First-principles data

Formula  Case  Functional  Shortest Sc–Al interatomic distance [Å]  Minimum Sc-Sc internuclear distance [Å]  Normal expansion relative to the clean grain boundary [Å]
L12 Al3Sc Σ5 (310)[001] symmetric tilt boundary with Sc replacing Al  0.95 solute atoms/nm²  r²SCAN  2.72  3.14  0.05